Au3In2Bi2 in C2/m, (001) surface, 11.5 Å film; SG4; work function: 3.73 eV
Al3Pd7 in C2/m, No. 12, (110) surface plane, d_slab = 7.7 Å; DFT (PBEsol); work function: 4.67 eV
HfSSe3Sn in Pm, No. 6, freestanding sheet, number of layers: 2; rVV10; work function: 6.04 eV
Cu2LaMg in P63/mmc, No. 194, (10-10) surface plane, d_slab = 7.9 Å; HSE06 hybrid DFT; work function: 2.97 eV
CoNi3 in P-6m2, No. 187, (11-20) surface plane, d_slab = 7.4 Å; HSE06 hybrid DFT (remark: doubtful: the cells may be in different spin or electronic states, so their differences needn't come from the stated change); work function: 4.30 eV
F3Ir in R-3c, No. 167, (10-10) surface plane, d_slab = 4.3 Å; r2SCAN+rVV10 (remark: doubtful); work function: 7.43 eV
Ga3Mg2Ni in Cmcm, No. 63, (010) surface plane, d_slab = 8.5 Å; vdW-DF2; work function: 4.12 eV
AlGaPt2Sr in I-4m2, No. 119, (100) surface plane, d_slab = 8.4 Å; TM; work function: 3.60 eV
GdGeSc in I4/mmm, No. 139, (100) surface plane, d_slab = 4.2 Å; DFT (PBEsol); work function: 3.09 eV
BaZrP2 in R-3m, (11-20) surface, 5.9 Å film; vdW-DF-cx; work function: 3.11 eV
Al2Pd3Zn2 in R-3m, No. 166, (0001) surface plane, d_slab = 20.4 Å; WC; work function: 3.91 eV
TiTaWAl in P4mm, (110) surface, 6.9 Å film; r2SCAN+SOC; work function: 4.77 eV